At the PET-OMAD-S (machine-learned potential) level, HfV3P2 (I4mm, no. 107) (remark: without LO-TO splitting) shows an ω_max(Γ) of 418 cm⁻¹.
At the DFT-HSE06 level, SrZnO2 (R-3m) (at 12 GPa) (remark: without LO-TO splitting) shows an ω_max(Γ) of 841 cm⁻¹.